First-principles data

| formula | space group | system | method | remark | result |
|---|---|---|---|---|---|
| rubidium cadmium chloride (RbCdCl3) | #194 | +0.75% biaxial strain in the (10-10) plane | HSE06 | - | unit-cell edge length c 6.611 Å; ρ 3.307 g/cm3; mean nearest-neighbour distance 2.840 Å; minimum first-shell coordination distance d_min of Cl 2.638 Å; longest center-to-vertex distance in the Cl coordination polyhedron 2.643 Å; strain perpendicular to the (10-10) plane -0.464 % |
| LiHfRhGe | #216 | - | LMBJ | - | hole effective mass mh* harmonically averaged over directions 0.545 m₀ |
| Mo2IrSi3 | #123 | +3% biaxial strain in the (110) plane | BEEF-vdW | without LO-TO splitting | ω_max(Γ) 342 1/cm |
| CaNiZnSi2 | #119 | - | PBEsol | - | cell volume per atom 16 Å3/atom |